crystal  space group  system  theory  energy relative to the unstrained cell [meV/atom]  mean in-plane stress, positive in tension [GPa]
cubic InN  #216  -1.5% biaxial strain in the (001) plane  GFN1-xTB (tight binding)  2.601  -1.607
monoclinic Ta2NbMoC4  #12  +0.75% biaxial strain in the (100) plane  MACE-MPA-0 (machine-learned potential)  2.261  4.292